DFT results

Crystal	Space group	Method	Remark	Result	measured
Ga3AlBP5	Imm2	DFT-r2SCAN	-	mean atomic volume 18.5 Å3/atom	-
copper(I) arsenide (Cu3As)	Pm-3m, #221	DFT-r2SCAN	-	lattice parameter a 4.530 Å; ρ 4.744 g/cm^3; ⟨dNN⟩ 2.265 Å; average distance from Cu to its 2 nearest neighbors 2.265 Å	Cu3As (hexagonal): density = 7.85 g/cm³
SnCd4Se2Te3	R3m, #160	DFT-HSE06	-	calculated energy band gap 0.00 eV	-
KAg2SbSe4	I-42m, #121	PET-OMat-S (machine-learned potential)	-	ΔHf -0.37 eV per atom	-
Si3As4	Fd-3m, #227	DFT-r2SCAN	-	ΔHf 0.14 eV per atom	-
BiSbSeTe2	P2/m, #10	vdW-DF3-opt1	-	ΔHf -0.24 eV per atom	-
ordered CuAl0.5Ga0.5S2	I-4, #82	DFT-PBEsol	-	min. optical phonon freq. at Γ (imag. as negative) 82.37 cm-1	-
MgCd3In2Bi2	Fmmm	SevenNet-0 (machine-learned potential)	doubtful: it relaxed to a cell whose proportions differ from the given one's by over 8%	mean atomic volume 27.2 Å3/atom	-